Simulation summary

Within PET-OMat-S (machine-learned potential), Ni3Cu7 (Cm) is found to have a bulk modulus of 162 GPa.

Within PBEsol, Hg2Cd3S3Te2 (R3m, No. 160) is found to have a bulk modulus of 50 GPa.

NaIn3As2S2 (P-4m2, No. 115) was studied in PET-MAD-S 1.6 (machine-learned potential), where its bulk modulus equals 44 GPa.

Within WC, TaRuGe (P-6m2, No. 187) is found to have a bulk modulus of 236 GPa.